DFT results

orthorhombic AlCuGaTe₄ (P222)
functional: LDA
near-Fermi-level density of states (DOS, window half-width ≈ 0.2 eV): 0.489 states/eV per atom

rhombohedral Au₃Pt₂ (R3̄m), at 8 gigapascals
functional: SCAN
near-Fermi-level density of states (DOS, window half-width ≈ 0.2 eV): 0.425 states/eV per atom

trigonal Rh₃SbZn₂ (P3̄m1)
functional: LDA
near-Fermi-level density of states (DOS, window half-width ≈ 0.2 eV): 0.547 states/eV per atom

Fe2CoNi (P-6m2)
functional: LDA
near-Fermi-level density of states (DOS, window half-width ≈ 0.2 eV): 1.649 states/eV per atom
avg. Fermi velocity v_F: 2.109 10⁵ m/s
spin polarisation in the vicinity of the Fermi level: 14.26 %
maximum local spin moment: 1.888 μ_B

tetragonal Al₅Cu₂Ni₂Rh (P4mm), biaxial ε_∥ = +1%, (001) plane
functional: LDA
near-Fermi-level density of states (DOS, window half-width ≈ 0.2 eV): 0.364 states/eV per atom

IrSi (P21/c)
functional: TASK
near-Fermi-level density of states (DOS, window half-width ≈ 0.2 eV): 0.080 states/eV per atom

orthorhombic AlBiGaN (Pmn2₁)
functional: r²SCAN+D3(BJ)
near-Fermi-level density of states (DOS, window half-width ≈ 0.2 eV): 0.281 states/eV per atom

SnPtS2Te2 (P2/m)
functional: rev-vdW-DF2
near-Fermi-level density of states (DOS, window half-width ≈ 0.2 eV): 0.227 states/eV per atom

trigonal CoRh₅ (P3̄m1)
functional: rVV10
near-Fermi-level density of states (DOS, window half-width ≈ 0.2 eV): 1.427 states/eV per atom
spin polarisation in the vicinity of the Fermi level: -8.08 %
maximum local spin moment: 1.797 μ_B

rhombohedral Ti₃V₂ (R3̄m)
functional: SOGGA11
near-Fermi-level density of states (DOS, window half-width ≈ 0.2 eV): 1.855 states/eV per atom

orthorhombic In₃Sc₄Te (Cmmm), with the lattice vectors of Sc₄Bi₃Te
functional: LDA
near-Fermi-level density of states (DOS, window half-width ≈ 0.2 eV): 0.845 states/eV per atom

ScZr4TiGe4 (P4/m), on the lattice of ScZr4TiSi4
functional: r2SCAN
near-Fermi-level density of states (DOS, window half-width ≈ 0.2 eV): 0.848 states/eV per atom
polycrystalline shear modulus in the Voigt-Reuss-Hill approximation: 91.26 GPa
E_VRH: 227.4 GPa
c11: 260.2 GPa
c12: 94.66 GPa
c13: 99.22 GPa

cubic AgRh₇ (Fm3̄m), biaxial ε_∥ = -1.2%, (001) plane
functional: optB86b-vdW
near-Fermi-level density of states (DOS, window half-width ≈ 0.2 eV): 1.576 states/eV per atom

tetragonal CoTi₂ (I4/mcm)
functional: HSE06
near-Fermi-level density of states (DOS, window half-width ≈ 0.2 eV): 0.728 states/eV per atom

rhombohedral Al₄BN₄P (R3m)
functional: r2SCAN
near-Fermi-level density of states (DOS, window half-width ≈ 0.2 eV): 0.125 states/eV per atom

rhombohedral SbSc₂Se (R3̄m), biaxial ε_∥ = -2.4%, (112̄0) plane
functional: LDA
near-Fermi-level density of states (DOS, window half-width ≈ 0.2 eV): 0.494 states/eV per atom
avg. Fermi velocity v_F: 4.835 10⁵ m/s

monoclinic LaPbRuSi (P2₁/m), +2% strain along the [010] axis, no transverse cell relaxation
functional: r2SCAN
near-Fermi-level density of states (DOS, window half-width ≈ 0.2 eV): 0.381 states/eV per atom
E(ε) − E(0): 4.401 meV/atom
σ (uniaxial, tension positive): 3.132 GPa

tetragonal NaSnTe₂ (I4/mcm)
functional: vdW-DF-cx
near-Fermi-level density of states (DOS, window half-width ≈ 0.2 eV): 0.280 states/eV per atom

cubic tin monotelluride (SnTe) (Pm3̄m), at 4 gigapascals
functional: r2SCAN
near-Fermi-level density of states (DOS, window half-width ≈ 0.2 eV): 0.615 states/eV per atom
avg. Fermi velocity v_F: 8.723 10⁵ m/s

tetragonal Co₂GaMn₄Si (P4̄m2), biaxial ε_∥ = +2.4%, (001) plane
functional: PBEsol
remark: doubtful
near-Fermi-level density of states (DOS, window half-width ≈ 0.2 eV): 0.602 states/eV per atom
spin polarisation in the vicinity of the Fermi level: 85.42 %
maximum local spin moment: 2.639 μ_B
E(ε) − E(0): 10.72 meV/atom
avg. in-plane stress (+ = tension): 6.630 GPa

trigonal Se₅TeTi₂Zr (P3m1), biaxial ε_∥ = +1.5%, (0001) plane
functional: rev-vdW-DF2
remark: doubtful: the average over energy may be far from the value at the Fermi level itself, and can even change the other way
near-Fermi-level density of states (DOS, window half-width ≈ 0.2 eV): 0.294 states/eV per atom

tetragonal Ge₂MnNiSr (I4̄m2), with the lattice vectors of SrPdMnGe₂
functional: vdW-DF
near-Fermi-level density of states (DOS, window half-width ≈ 0.2 eV): 0.552 states/eV per atom
spin polarisation in the vicinity of the Fermi level: 14.82 %
maximum local spin moment: 2.999 μ_B

orthorhombic Al₄Pt₂TiW (Pmm2), -3% equibiaxial strain in (001), other strain components zero
functional: r2SCAN
near-Fermi-level density of states (DOS, window half-width ≈ 0.2 eV): 0.442 states/eV per atom
E(ε) − E(0): 37.58 meV/atom
avg. in-plane stress (+ = tension): -14.18 GPa

orthorhombic As₂In₅Sb₃ (Immm)
functional: r2SCAN
near-Fermi-level density of states (DOS, window half-width ≈ 0.2 eV): 0.600 states/eV per atom

Zr3WSe6 (R-3)
functional: N12
near-Fermi-level density of states (DOS, window half-width ≈ 0.2 eV): 0.651 states/eV per atom

tetragonal Al₅Cu₃Ru (I4̄m2), +2.4% strain along the [100] axis, no transverse cell relaxation
functional: LDA
near-Fermi-level density of states (DOS, window half-width ≈ 0.2 eV): 0.482 states/eV per atom

tetragonal CoPbRh₂ (I4/mmm), +4.5% [001]/[100] shear strain
functional: r2SCAN
near-Fermi-level density of states (DOS, window half-width ≈ 0.2 eV): 0.372 states/eV per atom
avg. Fermi velocity v_F: 5.821 10⁵ m/s
spin polarisation in the vicinity of the Fermi level: -12.04 %
maximum local spin moment: 2.111 μ_B
E(ε) − E(0): 7.817 meV/atom
shear stress τ: 3.622 GPa

tetragonal Mo₃W₄ (I4/mmm), uniaxial strain ε = -1% along [110]
functional: TASK
remark: doubtful
near-Fermi-level density of states (DOS, window half-width ≈ 0.2 eV): 0.417 states/eV per atom

BaMnNiP2 (I-4m2), +1.5% shear strain between [001] and [100]
functional: PBEsol
near-Fermi-level density of states (DOS, window half-width ≈ 0.2 eV): 0.520 states/eV per atom
E(ε) − E(0): 0.693 meV/atom
shear stress τ: 0.847 GPa

Nb2Pd4InGa (Pmmm), +2.25% shear strain between [001] and [100]
functional: HSE06
near-Fermi-level density of states (DOS, window half-width ≈ 0.2 eV): 0.508 states/eV per atom
E(ε) − E(0): 2.377 meV/atom
shear stress τ: 2.093 GPa

Re3Ir (Pm-3m), +2% biaxial strain in the (001) plane, other dimensions held
functional: PBEsol
near-Fermi-level density of states (DOS, window half-width ≈ 0.2 eV): 0.783 states/eV per atom
avg. Fermi velocity v_F: 5.238 10⁵ m/s
E(ε) − E(0): 30.35 meV/atom
avg. in-plane stress (+ = tension): 16.05 GPa

Co3Al2Si (P-3m1)
functional: r2SCAN
near-Fermi-level density of states (DOS, window half-width ≈ 0.2 eV): 0.325 states/eV per atom
spin polarisation in the vicinity of the Fermi level: 56.19 %
maximum local spin moment: 0.656 μ_B